Simulation summary

formula	system	method	remark	axial ZFS DSS from the spin-spin interaction alone [MHz]	magnitude of the spin-spin contribution to the fine-structure parameter E [MHz]
c-In2O3	nitrogen–magnesium complex (NO–MgIn), +2 charge state, total spin 1, In site with 6 bonds to O averaging 2.19 Å, approximate point group C1	PBEsol on HSE06 geometries	such values missed their lab check; not corrected for spin contamination	28855	211